Simulation summary

- tantalum tin lead selenide (Ta₃SnPb₂Se₆) in No. 189: DFT-LDA (remark: doubtful: it includes the strain energy of another functional's geometry) TaSnSe₂–TaPbSe₂ mixing energy (P-6m2 endmembers as reference) 1.895 meV per atom
- tantalum tin lead selenide (Ta₃Sn₂PbSe₆) in No. 189: DFT-LDA (remark: doubtful: it includes the strain energy of another functional's geometry) TaSnSe₂–TaPbSe₂ mixing energy (P-6m2 endmembers as reference) 2.234 meV per atom